Computed values

1. Sr-Al-Pt-Pb compound SrAl₂PtPb (space group I4mm, no. 107): r2SCAN density 7.870 g/cm³, mean distance to the nearest neighbour 2.729 Å, mean distance from the Al site to its 8 nearest neighbours 2.913 Å